Calculated properties

B2CaRu3 (space group P6/mmm) was studied in r2SCAN, where its wavelength of the reflectance dip equals 420 nm and its reflectance at the dip equals 36 %.
Fe2RhTi3 (space group P4/mmm) was studied in r2SCAN, where its wavelength of the reflectance dip equals 460 nm and its reflectance at the dip equals 48 %.
Au4Ba3In4 (space group Immm) was studied in r2SCAN, where its wavelength of the reflectance dip equals 630 nm and its reflectance at the dip equals 51 %.
NiP2Ti2 (space group P6_3/mmc) was studied in r2SCAN, where its wavelength of the reflectance dip equals 540 nm and its reflectance at the dip equals 46 %.
BaAg2In (space group P63/mmc) was studied in r2SCAN, where its wavelength of the reflectance dip equals 420 nm and its reflectance at the dip equals 27 %.
Within r2SCAN, Au3Hf3Rh2 (space group P-62m) is found to have a wavelength of the reflectance dip of 500 nm and a reflectance at the dip of 41 %.
Within r2SCAN, AlRuSc (space group Pnma) is found to have a wavelength of the reflectance dip of 610 nm and a reflectance at the dip of 54 %.
CaPdSi2 (space group Cmcm) was studied in r2SCAN, where its wavelength of the reflectance dip equals 510 nm and its reflectance at the dip equals 34 %.